Simulation summary

LaYO3 (P3m1) / PBEsol / effective mass of electrons 0.97 m_e
GeSiN₂O (Cm), -1% uniaxial strain parallel to [100] / PBE / effective mass of electrons 0.45 m_e
ordered CdSe₀.₇₅Te₀.₂₅ (Cm), sheared by +2.25% between the [010] and [100] axes / r2SCAN / effective mass of electrons 0.09 m_e
MoSeS (C2/m), +2% biaxial strain in the (100) plane, other dimensions held / LDA (remark: doubtful) / effective mass of electrons 0.69 m_e
ordered AlP₀.₂As₀.₄Sb₀.₄ (Cm), +2.4% uniaxial strain parallel to [001] / r2SCAN (remark: doubtful) / effective mass of electrons 0.36 m_e
monoclinic nickel(II) tungstate, (001) in-plane biaxial strain of -0.75% / r2SCAN / effective mass of electrons 0.98 m_e
chalcopyrite-type LiPN₂, (001) in-plane biaxial strain of -1% / r2SCAN / effective mass of electrons 0.44 m_e
TlSbO3 (R-3), on the lattice of KSbO3 / r2SCAN+rVV10 / effective mass of electrons 0.94 m_e
Y₃Si₆N₁₁ (P4bm), (110) in-plane biaxial strain of -2.25% / PBEsol / effective mass of electrons 1.97 m_e
ordered In₀.₅Ga₁.₅O₃ (Cm), -3% uniaxial strain parallel to [100] / GLLB-SC / effective mass of electrons 0.27 m_e
alpha-aluminium hydride, -2.4% equibiaxial strain in (0001), other strain components zero / PBE / effective mass of electrons 0.32 m_e
Ag2VNbO6 (Fm-3m) / r2SCAN / effective mass of electrons 0.36 m_e
ordered Sn₀.₅Si₀.₅O₂ (P6₃mc), keeping the GeSiO₄ lattice / LDA+U (remark: doubtful: this method may have relaxed the cell to another structure than the given one) / effective mass of electrons 0.92 m_e
MgCl₂ (magnesium dichloride) (P4₂/mnm), (001) in-plane biaxial strain of +1% / SCAN / effective mass of electrons 0.39 m_e
TiSi₂O₆ (C2) / PBE (remark: doubtful) / effective mass of electrons 4.66 m_e
Sn2ZrTiO6 (R3m) / PBEsol / effective mass of electrons 1.30 m_e
La₂LuAlO₆ (P4/mmm) / PBEsol / effective mass of electrons 0.59 m_e
ilmenite-type LiAsO3 (R-3) / optB86b-vdW / effective mass of electrons 0.54 m_e
ordered Mg₀.₂Hg₀.₈S (I4̄m2) / mBJ / effective mass of electrons 0.17 m_e
In₅GaP₆ (P3m1), +1.5% uniaxial strain parallel to [0001] / PBEsol / effective mass of electrons 0.05 m_e
ZrSnHf2Si4O16 (Immm) / r2SCAN+D3(BJ)-ATM / effective mass of electrons 0.79 m_e
BaSr₂Sn₃O₉ (P4/mmm) / r2SCAN / effective mass of electrons 0.22 m_e
cubic perovskite lead metastannate / r2SCAN / effective mass of electrons 0.27 m_e
HfSiO4 (C2/c) / PBEsol / effective mass of electrons 0.70 m_e
Al3B5N8 (Cm), +2% uniaxial strain along [100], other dimensions held / r2SCAN / effective mass of electrons 0.40 m_e
LuTaO₄ (lutetium orthotantalate) (Pmn2₁), keeping the ScTaO₄ lattice / PBEsol / effective mass of electrons 1.01 m_e
Zr₃Si₃N₈ (C2) / GLLB-SC / effective mass of electrons 0.77 m_e
SnSrHfTiO6 (Pmm2) / LDA+U (remark: doubtful) / effective mass of electrons 0.81 m_e
perovskite KZnF3 (Pm-3m), -2% uniaxial strain along [001] / PBE / effective mass of electrons 0.45 m_e
antifluorite potassium monoxide / vdW-DF2 / effective mass of electrons 0.39 m_e
As₄P₃Cl₃ (Pc) / PBE+D3 / effective mass of electrons 0.51 m_e
sidorenkite (Na₃MnCPO₇), +2% [001] uniaxial strain, lateral dimensions fixed / PBEsol / effective mass of electrons 0.53 m_e